We ran TASK on Si on C's site near the interface of SiO2 on the polar faces of 4H-SiC (model 3) (3.0 Å into the 4H-SiC from interface 2, the C face, (000-1), of 4H-SiC against SiO2, at a site bonded to 4 Si) (remark: one site in one model; the same calculation in HSE06 missed its lab check) and found that its Fermi level above the 4H-SiC VBM at which charge states +1 and 0 have equal formation energy is 0.18 eV.